Simulation summary

crystal, space group, case, method, remark, result
bixbyite In₂O₃, Ia-3, "F–C defect pair (F_{O}–C_{O}), charge 0, spin 1/2, about C1 symmetry, nucleus: In with 1 C at 2.11 Å and 4 O at 2.14 to 2.28 Å, 2.11 Å from the atom with the most spin", DD-PBE0 on HSE06 geometries, this charge is never the stable one, CQ(¹¹⁵In) -457 MHz; N↑ − N↓ in the atom's Voronoi cell 0.006 electrons
C interstitial in a TiN(001)/amorphous HfO₂/TiN(001) stack, -, "in the electrode's outer plane at interface 1, 8.6×10¹³ per cm²", hybrid DFT (HSE06), one site in one model, "qB(C), the net Bader charge -0.76 e"
surface reaction SiH₃Cl* → SiH₃* + Cl* on the silicon-terminated (111) face of C54-phase TiSi₂ at an initial CH₃ coverage of 10.3 per nm², -, 1.36 nm² cell, harmonic transition-state theory on r2SCAN+rVV10//rev-vdW-DF2, "the same calculation in rev-vdW-DF2 missed its lab check on clean surfaces' barriers; the surface itself rearranges; the layer rearranges into a lower form than its reference; the layer has a lower arrangement that the search missed; counts from the reactant's rearranged layer; the top may be too high, as its layer is in a higher form than the reactant's; may include a further rebuilding of the surface; the barrier may be too low, as DFT didn't follow the whole path", log10 k_fwd (s⁻¹) at 200 °C -15.2; log10 k_fwd (s⁻¹) at 300 °C -10.8; log10 k_fwd (s⁻¹) at 400 °C -7.7
Al(CH3)Cp adsorbed on Al/Cu-terminated η2-CuAl(001) (axes b < c < a), -, -, rev-vdW-DF2, -, Bader charge on the adsorbate (net) -1.22 e; adsorption-induced work function change at a coverage of one adsorbate per 1.23 nm² -0.18 eV; ω_max of the adsorbate (harmonic) 3062 cm-1
reaction Rh(C2H4)2(acac)* → Rh(C2H4)2* + acac* on Rh(211) precovered with 7.9 O per nm², -, "1.78 nm² cell, acac: acetylacetonate", harmonic transition-state theory on optB88-vdW//rev-vdW-DF2, "the same calculation in rev-vdW-DF2 missed its lab check on clean surfaces' barriers; the barrier may be too high, as the path starts above the reactants' lowest state; the saddle has no imaginary mode on a rigid slab; the layer rearranges into a higher form than its reference, and a lower one may exist; any barrier to entering the layer is left out; DFT didn't follow the whole path; may be too fast, as any rise to the separated fragments isn't counted", "log10(sr) at 300 °C, with sr the reactive sticking coefficient without blocking by the layer -2.9"
reaction Ru(EtCp)(dmpd)* + O* → Ru(CH3C(CH2)CHC(CH2)CH2)(EtCp)* + OH* on Ru(10-15) precovered with 5.9 O per nm², -, "1.69 nm² cell, dmpd: 2,4-dimethylpentadienyl", RPBE//rev-vdW-DF2, "the layer rearranges into a higher form than its reference, and a lower one may exist; the barrier may be far too high, as the path may not begin at the reactant's lowest pose; the search may have missed a lower arrangement of the layer", "ETS − EIS, with the reactants adsorbed separately as the initial state 3.00 eV"
OH-terminated α-cristobalite SiO₂(101) with 4.9 OH nm⁻² as single silanols, -, "reaction O-Zr(NEtMe)3* + N2H4 → O-Zr(NEtMe)2(NHNH2)* + HNEtMe (co-reactant's ligand exchange; following O-H* + Zr(NEtMe)4 → O-Zr(NEtMe)3* + HNEtMe; the grafted Zr is bonded to one O and one OH of the surface), 1.63 nm² cell", RPBE//r2SCAN+rVV10, not checked against measurements, reactant adsorption energy (negative if bound) -0.30 eV; overall reaction energy at the most favourable site found (isolated reactants → isolated products) -0.61 eV
aqueous Si–N hydrolysis of the Si(NH₂)₃-NH₂ cluster model of SiN_x with water as the attacking species, -, "no further explicit waters, etchant at 1 mol/L, associative path", LC-ωPBE-D3(BJ)/SMD//B3LYP-D4, this method missed its lab check, "Gibbs free energy of the reactant complex relative to the separated reactants at 25 °C 4.2 kJ mol⁻¹; free energy of TS1 (Si–O formation with H transfer) relative to the isolated reactants at 25 °C 99.3 kJ mol⁻¹; ΔG(INT) vs. separated reactants (adduct, 25 °C) 1.6 kJ mol⁻¹; Gibbs free energy of TS2 (Si–N bond cleavage) relative to the separated reactants at 25 °C 6.4 kJ mol⁻¹; Gibbs energy ΔG of the post-reactive complex relative to the reactants at infinite separation (25 °C) -37.6 kJ mol⁻¹"
Ti₅Si₃, P6₃/mcm, "B at a vacancy trap on the Si sublattice, B next to 9 Ti, including the vacancy's formation, B taken from B2H6 with release of H2, removed Si referred to the pure element", DFT (r2SCAN), not checked against measurements, solution energy E_sol excluding zero-point energy 1.36 eV; zero-point-corrected energy of solution ΔE_sol 0.99 eV
NO adsorbed on bare hexagonal La2O3(0001), -, "coverage 0.83 per nm², intact", r2SCAN+rVV10, not checked against measurements, "electronic adsorption energy ΔE_ads, exothermic negative -0.40 eV"
cubic BN, -, "vacancy–C defect pair (V_{N}–C_{N}), charge -1, spin 1/2, about Cs symmetry, nucleus: B with 4 N at 1.54 to 1.57 Å, 5.16 Å from the atom with the most spin, mean of 2 alike", PBEsol on HSE06 geometries, -, isotropic component of the boron-11 hyperfine interaction 8.20 MHz; b(¹¹B) (A∥ = a + 2b) 1.12 MHz; nuclear quadrupole coupling constant of ¹¹B -0.29 MHz; N↑ − N↓ in the atom's Voronoi cell 0.009 electrons
wurtzite AlN, P6₃mc, "S–Li defect pair (S_{N}–Li_{Al}), charge +1, spin 1, about Cs symmetry, nucleus: N with 4 Al at 1.88 to 1.90 Å, 2.91 Å from the atom with the most spin, mean of 2 alike", hybrid DFT (HSE06), -, a_iso(¹⁴N) 1.43 MHz; nitrogen-14 anisotropic hyperfine parameter (A∥ − a)/2 1.22 MHz; ¹⁴N nuclear quadrupole coupling constant 0.12 MHz; quadrupole asymmetry parameter 0.57; N↑ − N↓ in the atom's Voronoi cell 0.041 electrons; PAW-sphere s spin population of the atom 0.002 electrons
Zn₂SnO₄ (P₄₁₂₂) with 6.25% Si substitution for Zn (1.5×10²¹ cm⁻³), -, "periodic array of neutral dopants, site beside 4 O, at the undoped r2SCAN lattice, site symmetry 2, no spin-orbit coupling", LAK on r2SCAN geometries, "the same calculation in HSE06 missed its lab check; another form is close in energy, and other methods may prefer it", "calculated ΔEg (undoped host, same electron density, jellium background) -0.019 eV; absorption-edge blueshift for the pristine host with as many added electrons and a uniform compensating background 1.898 eV; optical effective mass m*_opt of the dopant-free host with as many extra electrons and a uniform neutralizing background 0.570 m_0; unscreened plasma frequency of the undoped host with the same number of electrons in a jellium background 2.73 eV"
ordered Hf₀.₅Zr₀.₅O₂, Pc, "Y–C defect pair (Y_{Zr}–C_{O}), polar orthorhombic phase, Hf and Zr in alternate (001) planes, charge +2, spin 1/2, on the O site with 2 Hf and 2 Zr at a mean 2.19 Å, about C1 symmetry, nucleus: Hf with 6 O at 2.02 to 2.30 Å and 1 C at 2.26 Å, 2.26 Å from the atom with the most spin", PBEsol on HSE06 geometries, the isotropic part lacks core polarization, isotropic hyperfine coupling constant of ¹⁷⁷Hf 36.9 MHz; axial part (A∥ − A_iso)/2 of the ¹⁷⁷Hf hyperfine tensor 10.4 MHz
wurtzite GaN, P63mc, "Mn on Ga's site next to S on N's site, charge +1, spin 2, about Cs symmetry, nucleus: Ga with 4 N at 1.94 to 1.98 Å, 3.13 Å from the atom with the most spin, mean of 2 alike", DD-PBE0 on HSE06 geometries, the isotropic part lacks core polarization, Fermi contact term for ⁶⁹Ga 11.2 MHz; anisotropic part (A∥ − a_iso)/2 of the ⁶⁹Ga hyperfine interaction 0.64 MHz
reactant complex of the gas-phase oxidative addition Ir(Me-amd)(CO)₂ + H₂O → IrH(Me-amd)(OH)(CO)₂, -, "singlet; Me-amd: N,N'-dimethylacetamidinate", r2SCAN-D4//ωB97X-D3(BJ), not checked against measurements, ΔH_298 with respect to the isolated reactants -26.5 kJ mol⁻¹